formula	symmetry	system	functional	remark	result
near-interfacial O_i defect in an a-HfO2/a-InGa3Zn2O8 stack	-	d = 1.0 Å from interface 2 (a-InGa3Zn2O8 side), Hf_1In_1O_2 neighbour shell at q = +2, Hf_2In_1 at q = -2	hybrid DFT (HSE06)	one site in one model; a metastable level; the defect moves or rebonds away from this site; not converged with the cell's size; this method missed its lab check	Fermi level above the amorphous InGa3Zn2O8 VBM at which charge states -1 and -2 have equal formation energy 1.48 eV; conduction band minimum of amorphous InGa3Zn2O8 minus the (-1/-2) charge transition level 1.38 eV; Fermi level above the amorphous HfO2 VBM at which charge states -1 and -2 have equal formation energy 1.39 eV; conduction band minimum of amorphous HfO2 minus the (-1/-2) charge transition level 4.17 eV
the gas-phase dissociative electron attachment e⁻ + AsMe2(SiMe3) → AsMe(SiMe3)⁻ + CH3	-	-	CCSD(T)//ωB97X-D3(BJ)	not checked against measurements	thermochemical onset at 0 K 1.30 eV
the aqueous oxidation of the Si-Ge bond of Si(GeH3)2(OH)-GeH3 (a cluster model of SiGe) by H2O2 with NH3	-	3 further explicit waters, etchant at 1 mol/L, its parts already together, multistep oxidation	ωB97M-V/SMD//B3LYP-D4	this method missed its lab check; ωB97M-V's barriers for Ge and SiGe are far above those from measured etch rates	gas-phase electronic energy component of the Gibbs free energy of activation at 25 °C 42.7 kJ mol⁻¹; implicit solvation term in ΔG‡ (25 °C) -49.1 kJ mol⁻¹; ZPE part of the Gibbs barrier (25 °C) 13.1 kJ mol⁻¹; thermal enthalpy contribution to ΔG‡ at 25 °C -3.2 kJ mol⁻¹; entropic contribution (−TΔS‡) to the Gibbs free energy of activation at 25 °C 65.2 kJ mol⁻¹
rock-salt AlN co-doped with 16.7 at.% Li and 16.7 at.% P (cation basis)	-	zero stress, one Al32Li8P8N48 special quasirandom structure (SQS)	DFT (LDA)	not checked against measurements	unit-cell parameter a 4.021 Å
Ti substituting for Al at the coincidence interface of Al3Sc(111) with N-terminated WC-type TaN(0001)	-	one solute atom per 0.87 nm², matched at 1:4 surface cells, rotated by 0°, TaN strained by -1.6% and -1.6%	DFT (PBEsol)	the same calculation in r2SCAN missed its lab check; an idealized interface, with no sites tried inside the TaN; a lower, rearranged form isn't counted; the conductor would break within itself first; the fracture surfaces are metastable	solute-induced change in the work of separation per solute atom in the Rice-Wang model, solute on the Al3Sc side after fracture (negative = embrittling) 1.47 eV
Si	No. 227	interstitial Ge at the 90° Shockley partial, Burgers vector 1/6⟨112⟩, line along ⟨110⟩, glide plane (111), core structure: glide set, with the single-period reconstruction, one defect per 15.4 Å of line	DFT (r2SCAN)	this method missed its lab check; the clean core has a lower form, which was corrected for	defect–dislocation interaction energy, attraction counted as positive, Fermi energy 0.08 eV above the valence band edge 1.50 eV; defect–dislocation interaction energy, attraction counted as positive, Fermi energy 0.59 eV above the valence band edge 2.25 eV
the reaction Ta((CH3)3CN)(HN(CH3)2)(N(CH3)2)2(NH)* → Ta((CH3)3CN)(N(CH3)2)2(NH)* + HN(CH3)2* on N-terminated ε-TaN(10-11)	-	-	rev-vdW-DF2	this method puts whole depositions too far uphill	energy of reaction with all species adsorbed separately -1.70 eV
a-Ga-Zn-O (cation ratio Ga:Zn = 2:1)	-	Ga atom (bonded to 5 O; to 4 O without the defect; 3.95 Å from the defect) at an O vacancy (charge +2; the missing O was bonded to 2 Ga and 2 Zn; nearest metals Ga at 2.1 Å, Ga at 2.3 Å, Zn at 2.4 Å, Zn at 2.7 Å and Ga at 3.6 Å)	DFT (r2SCAN)	not checked against measurements; a learned potential made the glass; without the cell's charged background, about 0.2 eV higher per unit of positive charge; with the core hole its sign may differ	initial-state Ga 1s core-level binding energy shift relative to the Ga average in the defect-free film 0.37 eV; change in the atom's initial-state Ga 1s binding energy on introducing the defect -0.20 eV
Cr(111)/w-AlN(0001)/Cr(111) capacitor in short circuit	-	8 cation planes thick, bcc Cr strained to fit the film, abrupt single-domain model, planes counted from the interface that the polarization points away from	r2SCAN+rVV10	not checked against measurements; an electrode reconstructed	layer-projected DOS at the Fermi energy, cation layer 1 0.0057 per eV per cation; layer-projected DOS at the Fermi energy, cation layer 2 0.00058 per eV per cation; layer-projected DOS at the Fermi energy, cation layer 3 5.4e-05 per eV per cation; layer-projected DOS at the Fermi energy, cation layer 4 1.2e-05 per eV per cation; layer-projected DOS at the Fermi energy, cation layer 5 6.5e-05 per eV per cation; layer-projected DOS at the Fermi energy, cation layer 6 0.00054 per eV per cation
diamond(111), with one H on each top C atom	-	surface C atom (bonded to 3 C, and to Mo of the adsorbate; 0.1 Å above the adsorbate-free surface's top heavy atom) beside the adsorbed product of the step C-H* + MoO2Cl2 → C-MoO2Cl* + HCl, coverage 1.14 per nm²	PBEsol ΔSCF on r2SCAN+rVV10 geometries	its lab check passed, but had no case like this; the product may have lower forms	EB(C 1s) (adsorbate-free surface E_vac = 0, calibrated to one experimental line) 288.19 eV; ΔBE(C 1s) vs. the substrate peak -0.19 eV
Si(OH)3-GeH3 + H2SO5 reaction in water (Si–Ge bond oxidation, cluster model of SiGe)	-	microsolvated by 3 additional waters, 1 M etchant with its components preassociated, oxidation via a stepwise route	PBE0-D3(BJ)/SMD//B3LYP-D4	this method missed its lab check; the change with temperature is unreliable; ωB97M-V's barriers for Ge and SiGe are far above those from measured etch rates	common logarithm of the transition-state theory (TST) rate per bond per second with 1 molar pre-associated etchant at 80 °C 1.0; common logarithm of the transition-state theory (TST) rate per bond per second with 1 molar pre-associated etchant at 130 °C 1.2
a-In-Zn-O (cation ratio In:Zn = 5:1)	-	In atom (neighbours O at 2.08, 2.09, 2.14, 2.20 and 2.23 Å; nearest metal Zn at 2.92 Å; 2.09 Å from the defect) at an O vacancy with one H 2.6 Å away (charge 0; as H on metal; the missing O was bonded to 3 In; the metals nearest to the vacant site are In at 2.0 Å, In at 2.1 Å, In at 2.3 Å, Zn at 3.3 Å and Zn at 3.3 Å)	DFT (r2SCAN)	a learned potential made the glass; it may ionize in a larger cell; this form is never the stable one in HSE06	s-projected atomic spin population (PAW sphere) 0.006 electrons; p-projected spin density integrated over the atomic PAW sphere 0.005 electrons; d-orbital spin population in the atom's PAW sphere 0.004 electrons
reaction Ru(C2H5)Cp(CO)2* → Ru(C2H5)Cp(CO)* + CO* on Ru(10-15) precovered with 8.9 CO per nm²	-	lateral cell area: 1.69 nm²	rev-vdW-DF2	-	Ru–C distance in the transition state, breaking bond 2.72 Å; TS imaginary mode frequency with a frozen slab (absolute value) 196 cm-1; q_Bader(ads) at the TS -0.56 e; zero-point energy contribution to the forward activation barrier -0.04 eV
w-AlN	-	C–C defect pair (C_N–C_N), charge +3, Cs symmetry, atom: one of the defect's two C, with 1 C and 4 Al as neighbours	DFT (r2SCAN)	-	largest principal self-force constant with all other atoms frozen 45.7 eV/Å²; second-largest eigenvalue of the single-atom Hessian (all other atoms frozen) 18.6 eV/Å²; on-site force constant along the softest direction (all other atoms fixed) 6.21 eV/Å²
a-In-Zn-O (cation ratio In:Zn = 1:5)	-	O atom (bonded to 1 In and 3 Zn; 3.66 Å from the defect) at an O vacancy with one H 3.5 Å away (charge -1; as H on metal; the missing O was bonded to 1 In and 3 Zn; the metals nearest to the vacant site are In at 1.6 Å, Zn at 1.9 Å, Zn at 2.6 Å, Zn at 2.6 Å and Zn at 3.0 Å)	DFT (r2SCAN)	not checked against measurements; a learned potential made the glass; metals trap two of the electrons, and in HSE06 such forms are almost never as stable as charge +1; includes a lasting rearrangement of the glass; without the cell's charged background, about 0.2 eV higher per unit of positive charge; with the core hole its sign may differ	initial-state O 1s core-level binding energy shift relative to the O average in the defect-free film -0.20 eV; change in the atom's initial-state O 1s binding energy on introducing the defect -0.10 eV
α-cristobalite SiO2(101) with 4.9 single silanols per nm²	-	reaction O-H* + O-AlMe(OiPr)* → (O)2Al(OiPr)* + CH4 (later ligand exchange; following O-H* + AlMe2(OiPr) → O-AlMe(OiPr)* + CH4; the grafted Al is bonded to one O and one OH of the surface), 1.63 nm² cell	HSE06-D3(BJ)//r2SCAN+rVV10 with a CCSD(T) cluster correction	r2SCAN+rVV10 missed its lab check on barriers	activation energy 0.97 eV; Ea,rev (from adsorbed products) 1.71 eV
amorphous In-Ga oxide (In:Ga = 1:2)	-	O atom (neighbours Ga at 1.87 Å (which has 4 O), In at 2.08 Å (5 O), In at 2.11 Å (5 O)), defect-free, quenched sample 8, 1 eV broadening, energy scale calibrated to ZnO's measured peak	r2SCAN with half a core hole	such values missed their lab check; a learned potential made the glass	E_onset (O K-edge, σ = 0.25 Mb) 531.96 eV; intensity-weighted mean energy of the O K-edge absorption (528–548 eV) 538.67 eV; O K-edge XANES peak energy (peak 1 of 5) 533.2 eV; O K-edge NEXAFS peak energy (2nd peak out of 5) 534.8 eV; oxygen K-edge NEXAFS peak position (3rd peak out of 5) 537.6 eV; O K-edge XAS peak position (4th of 5 peaks) 539.5 eV
AlRu	No. 221	Cu-Cu pair (Cu on Ru's site), CsCl structure type, 108-site cell, separated by 5.19 Å (5.17 Å between the unrelaxed lattice sites), 1 common host neighbour(s)	RPBE on rescaled r2SCAN geometries	not checked against measurements	E_bind (> 0 attractive, < 0 repulsive) -0.019 eV
4H-SiC	-	F–Si defect pair (F_i–Si_C), at the h site of C, total magnetic moment 0 μ_B for q = +1 and 1 μ_B for q = 0, metastable configuration for q = +1	HISS	one charge is never the lowest (negative U); this method missed its lab check	(+/0) charge transition level above the VBM 2.27 eV; (+/0) charge transition level below the CBM 1.41 eV
P42/nmc tetragonal modification of Hf0.5Zr0.5O2	-	-1% biaxial strain relative to the polar phase's (101) plane, lowest-energy orientation for this phase, one Hf16Zr16O64 SQS cell	r2SCAN+rVV10	-	σ∥ (mean in-plane stress, tensile positive) -4.0 GPa
gas-phase dissociation ScPhCl2⁺ (rearranged) → ScPhCl + Cl⁺	-	-	ωB97M-V//ωB97X-D3(BJ)	not checked against measurements	dissociation energy D_0 10.15 eV
GaSe-prototype InS (one layer) over a polar α-In2Se3-prototype Ga2Se3 monolayer	-	polar layer's dipole facing GaSe-type InS, which lies on its fourfold side, 1×1 on 1×1 cells, polar layer strained	optB86b-vdW	not checked against measurements	electrostatic potential jump across the slab, top minus bottom vacuum 1.001 V
bare Mo(110)	-	C atom (bonded to H, 2 C and Co; one of 3 alike) of intact adsorbed CoCp2, coverage 0.89 per nm²	PBEsol ΔSCF on r2SCAN+rVV10 geometries	its lab check passed, but had no case like this; partly dissociated, with a bond stretched by over 18%	C 1s core-level binding energy relative to EF (calibrated against one experimental peak) 284.20 eV
Ir	Fm-3m	cleavage through a sheet of Sc on Ir sites in the (111) plane, 3.91 Sc per nm² or 1 per 4 primitive cells of the plane, neutral cell, cut between atomic planes 2.22 Å apart	RPBE on rescaled r2SCAN geometries	not checked against measurements	ideal work of separation to form two relaxed surfaces 4.00 J/m2